SnGe3S4 (#6); GGA-PBEsol; volumetric mass density 4.659 g cm⁻³; average distance from each atom to its closest neighbor 2.554 Å; a-axis length 3.907 Å; lattice constant b 7.698 Å; lattice constant c 5.511 Å; β (conventional cell) 91.63 °